## BiSb3S8 (No. 8)
MACE-MPA-0 (machine-learned potential) results
remark: doubtful: it includes the strain energy of another functional's geometry
energy of mixing from BiS2 and SbS2 in the C2/m structure: 5.137 meV/atom

## BiSbS4 (Cm)
r²SCAN+D3(BJ) results
energy of mixing from BiS2 and SbS2 in the C2/m structure: 3.890 meV/atom